Simulation summary

Al(acac) adsorbed on Pt(111), acac: acetylacetonate by rev-vdW-DF2 -> net QTAIM charge on the adsorbate 1.41 e, change in work function due to adsorption of one adsorbate per 1.29 nm² -1.34 eV, wavenumber of the stiffest harmonic adsorbate mode 3122 cm-1
α-cristobalite SiO2(101) with 4.9 single silanols per nm², surface O atom (bonded to H and Si, and to Ga of the adsorbate; donating an H bond to O; 0.1 Å below the adsorbate-free surface's top heavy atom) beside intact adsorbed GaI3, coverage 0.61 per nm² by PBEsol ΔSCF on r²SCAN+rVV10 geometries (remark: its lab check passed, but had no case like this) -> E_B(O 1s) (adsorbate-free surface E_vac = 0, calibrated to one experimental line) 539.17 eV, O 1s core-level shift with respect to the substrate line 1.23 eV
dissociation of adsorbed CH3C(CH3)NCCH3 into adsorbed CH3C(CH3)N and CH3C on the Al-terminated NiAl(100) surface by r²SCAN+rVV10//rev-vdW-DF2 (remark: not checked against measurements) -> reaction energy E_rxn, non-interacting separate adsorbates -1.08 eV
CH3CH(CH3)OH adsorbed on a (111) rhodium surface already carrying 1.9 ethylcyclopentadienyl ligands per square nanometer, slab area 1.57 × 10⁻¹⁴ cm² per cell by RPBE//rev-vdW-DF2 (remark: the same calculation in rev-vdW-DF2 missed its lab check on clean surfaces; the clean surface's cell may differ in width; it binds differently on the clean surface) -> change in adsorption energy relative to the clean surface (positive = weaker binding) 0.00 eV
gaseous MoCl4(OtBu), name: (tert-butoxo)tetrachloromolybdenum by binary-encounter-Bethe (BEB) theory on G0W0 levels//ωB97X-D3(BJ) (remark: not checked against measurements) -> Maxwellian electron-impact ionization rate coefficient at T_e = 2 eV 6.8e-16 m³/s, Maxwellian electron-impact ionization rate coefficient at T_e = 3 eV 6.1e-15 m³/s, Maxwellian electron-impact ionization rate coefficient at T_e = 5 eV 4.2e-14 m³/s, Maxwellian electron-impact ionization rate coefficient at T_e = 10 eV 2.2e-13 m³/s
scandium trialuminide (Al3Sc) (space group Pm-3m, No. 221), Bi at the Al position by DFT (r2SCAN) -> Bader charge on Bi -1.31 e, local magnetic moment on Bi 0 μ_B, V_rel 13.1 Å^3, d_min(Bi-Sc) 2.92 Å, d_min(Bi-Al) 3.02 Å
gas-phase ligand exchange Rh(MeCp)(chd) + AlCl3 → Rh(chd)Cl + Al(MeCp)Cl2, chd: 1,3-cyclohexadiene by ωB97X-D3(BJ) -> Rh-Cl distance (new bond, first product) 2.25 Å, Mayer's bond order for the new rhodium-chlorine bond in the first-listed product 0.84, charge on Rh in the first product from Hirshfeld population analysis 0.31 e, Al-C bond length in the second product (bond formed by the reaction) 2.19 Å, Mayer bond order of the new Al-C bond in the second product 2.15, charge on the aluminum centre in the second product by Hirshfeld partitioning 0.46 e
silicon (100) surface, initially bare with p(2×2) buckled dimers, with 5.1 × 10¹⁴ I atoms/cm² adsorbed, reaction HI(g) → I(surface) + 1/2 H2(g), periodic surface cell, 1.18 nm² in area by RPBE//r²SCAN+rVV10 (remark: r2SCAN+rVV10 missed its lab check on metals) -> average ΔE of reaction over the coverage range from zero to the present coverage -1.39 eV